Computed values

| crystal | system | theory | remark | per-atom dissociation energy of the supported cluster into isolated adatoms [eV] |
|---|---|---|---|---|
| a 3-atom W cluster on bare Si(100), with buckled dimers (p(2×2)) | lowest form found, unreacted with the surface | r2SCAN+rVV10 | this method missed its lab check; may include a change of the surface itself; an atom lies within the surface; the intact adatom is only metastable; rests on an intact structure that is metastable against reacting with the surface | 0.43 |